First-principles data

Task: estimate the r2SCAN+rVV10 result for Cd₃HgTl₂Te₅ (space group Cm, No. 8).
Answer: bulk modulus 36 GPa

Q: What does PBEsol, harmonic give for CsCl-type SrTe (space group Pm-3m)?
A: The lowest optical phonon at Γ (negative if imaginary) by PBEsol is 79 cm⁻¹, the highest phonon at Γ without the LO shift by PBEsol is 79 cm⁻¹, the lowest phonon among the waves that double the cell (negative if imaginary) by PBEsol is -53 cm⁻¹, the most imaginary phonon (negative, or 0 if there is none) by PBEsol is -53 cm⁻¹ and the top of the phonon spectrum by PBEsol is 150 cm⁻¹.

Task: estimate the r2SCAN+rVV10 result for SnP2S7 (space group P2/c).
Answer: density 2.70 g/cm³, energy above competing phases 62 meV/atom and cohesive energy 3.48 eV/atom

Task: estimate the r2SCAN+rVV10 result for Sc₂Ge₂TeF₁₃ (space group P1̄, No. 2).
Answer: volume 13.4 Å³/atom

Task: estimate the DFT (r2SCAN) result for Sc4TiN4 (space group I4/m).
Answer: bulk modulus 177 GPa

Q: What does DFT (r2SCAN) give for Sn₉Ni₃Co₉Zr₈Sc (space group P31m, No. 157)?
A: The shear modulus is 77 GPa and the Young's modulus is 192 GPa.

Task: estimate the r2SCAN+rVV10 result for magnesium indium telluride (space group I4̄2m, No. 121).
Answer: shear modulus 15 GPa and Young's modulus 37 GPa

Q: What does DFT (r2SCAN) give for TlMnAs (space group P4/nmm, No. 129)?
A: The volume is 24.6 Å³/atom.

Task: estimate the DFT (r2SCAN) result for Mn22GaB6 (space group Imm2).
Answer: density 6.78 g/cm³, energy above competing phases 67 meV/atom, cohesive energy 3.98 eV/atom and states at Fermi level 0.57 per eV per atom

Q: What does DFT (r2SCAN) give for Ge₃SiTe₅ (space group P3̄, No. 147)?
A: The energy of formation is -0.07 eV/atom.

Q: What does r2SCAN+rVV10 give for FeLa₂Te₄ (space group Pbam, No. 55)?
A: The energy of formation is -1.22 eV/atom.

Task: estimate the r2SCAN+U result for Ni₂Mg₄GeO₈ (space group I4/mmm, No. 139).
Answer: energy of formation -2.38 eV/atom

Q: What does DFT (r2SCAN) give for AlCr₂LiSi₂ (space group P4mm, No. 99)?
A: The net moment is 0.00 μB/atom.

Q: What does DFT (HSE06) give for MgFe₂Al₂GeV₂O₁₂ (space group R3, No. 146) (start: HSE06)?
A: The band gap of the HSE06 run from which G0W0 starts is 1.66 eV.

Task: estimate the r2SCAN+DMFT at 600 K with a fixed double counting result for Nb₃Te₄ (space group P6₃/m, No. 176).
Answer: magnetic ions' share of the states at the poorer edge of the gap by DMFT, taken as 0 if there is no gap or a wide band sets it 0.00 %

Q: What does r2SCAN+U give for the (310) surface of DyCrWO6 (space group Pna21) (remark: 4f levels left out)?
A: The ionization energy is 5.96 eV.